Simulation summary

gaseous MgCp(NHMe)⁻ (doublet, anion of: (cyclopentadienyl)(methylamido)magnesium) was studied in ωB97X-D3(BJ) (remark: the ion is at best metastable), where its shortest Mg-C distance (center to ligand) equals 2.452 Å, its longest Mg-C distance (center to ligand) equals 2.474 Å, its Mg-N distance equals 1.956 Å and its Cp-Mg-N angle equals 127 degrees. Within ωB97X-D3(BJ), gaseous MgCpBr⁺ (doublet, cation of: bromo(cyclopentadienyl)magnesium) is found to have a shortest Mg-C distance (center to ligand) of 2.431 Å, a longest Mg-C distance (center to ligand) of 2.458 Å, a Mg-Br distance of 2.272 Å and a Br-Mg-Cp angle of 179 degrees.